First-principles data

| Crystal | Symmetry | System | Method | WF [eV] |
|---|---|---|---|---|
| BaCoSi | P4/nmm, No. 129 | (100) face, 7.8 Å thick film | GAM | 2.88 |